{"formula": "LaYPt2", "sg": "Amm2", "xc": "PET-MAD-S 1.6 (machine-learned potential)", "remark": "without LO-TO splitting", "highest zone-center phonon [cm-1]": 146}
{"formula": "CoIr3Sb4Te4", "sg": "R3", "case": "under biaxial strain of +1.2% in the (0001) plane", "xc": "PBEsol", "remark": "without LO-TO splitting", "highest zone-center phonon [cm-1]": 230}
{"formula": "Sc2CdGa", "sg": "Fm-3m", "xc": "r2SCAN", "remark": "without LO-TO splitting", "highest zone-center phonon [cm-1]": 216}
{"formula": "WMo8", "sg": "I4/mmm", "case": "under biaxial strain of +1.2% in the (100) plane", "xc": "PBEsol", "remark": "without LO-TO splitting", "highest zone-center phonon [cm-1]": 258}
{"formula": "Ta6AlGe", "sg": "Pm-3", "xc": "PBEsol", "remark": "without LO-TO splitting", "highest zone-center phonon [cm-1]": 299}
{"formula": "MgHg3S2Te2", "sg": "R3m", "xc": "PET-MAD-S 1.6 (machine-learned potential)", "remark": "without LO-TO splitting", "highest zone-center phonon [cm-1]": 281}
{"formula": "W2MoSnC4", "sg": "P3m1", "xc": "r2SCAN", "remark": "without LO-TO splitting", "highest zone-center phonon [cm-1]": 726}
{"formula": "InGa3NAs3", "sg": "Pm", "xc": "MACE-MPA-0 (machine-learned potential)", "remark": "without LO-TO splitting", "highest zone-center phonon [cm-1]": 451}
{"formula": "CaAgAs", "sg": "I4/mmm", "case": "on the lattice of CaLiAs", "xc": "HSE06", "remark": "without LO-TO splitting", "highest zone-center phonon [cm-1]": 202}
{"formula": "Ga3PAsSb", "sg": "P3m1", "xc": "PBEsol", "remark": "without LO-TO splitting", "highest zone-center phonon [cm-1]": 342}
{"formula": "HfZr4S3Se7", "sg": "P3m1", "xc": "rVV10", "remark": "without LO-TO splitting", "highest zone-center phonon [cm-1]": 304}
{"formula": "Ti3Ag", "sg": "Pm-3n", "case": "under biaxial strain of -3% in the (001) plane", "xc": "PET-OMat-S (machine-learned potential)", "remark": "without LO-TO splitting", "highest zone-center phonon [cm-1]": 307}